We ran r2SCAN on monoclinic HfWSiGe<sub>3</sub> [C2] and found that its formation energy per atom is -0.13 eV per atom.